DFT results

At the LDA level, HfCoNiSi2 in I-4m2 shows a density of states within about 0.2 eV of the Fermi level of 0.754 states/eV per atom and a largest spin moment on one atom of 0.000 μB.

According to PBEsol, lutetium gallium aluminum oxide (Lu2GaAlO6) in R3 has a hole mass (harmonic mean over directions) of 2.422 m_e, a shear modulus (Hill average) of 84.83 GPa, a Young's modulus (Hill average) of 216.6 GPa, an elastic constant C11 of 346.7 GPa and an elastic constant C12 of 170.2 GPa.

At the PET-OMat-S+D3(BJ) (machine-learned potential) level, AsIn2P in P3m1 shows an elastic constant C44 of 23.07 GPa, a Poisson's ratio (Hill average) of 0.295, a Vickers hardness (empirical estimate) of 4.139 GPa, a longitudinal speed of sound in a polycrystal of 4.276 km/s, a transverse speed of sound in a polycrystal of 2.307 km/s and an elastic Debye temperature of 255.4 K.

According to PBE, indium scandium gallium oxide (In2ScGaO6) in R3 ([11-20] axis strained by -2.4%, remaining dimensions unchanged) (remark: doubtful) has an energy relative to the unstrained cell of 6.809 meV/atom.

At the SCAN level, InGaAl2O6 in R3 (-2.4% biaxial strain in the (0001) plane) shows a mean electron mass of 0.34 electron masses.

According to PBE+D3(BJ), HfSSe3Sn in P3m1 has an energy of formation of -0.9 eV per atom.

At the GFN1-xTB (tight binding) level, GeSi2N4 in Pm (-1% biaxial strain in the (100) plane) shows a hole mass (harmonic mean over directions) of 1.956 m_e, an energy relative to the unstrained cell of 2.319 meV/atom and a mean in-plane stress, positive in tension of -3.170 GPa.

At the PBE level, Al6P2As3Sb in Cm shows a theoretical smallest direct gap of 1.099 eV.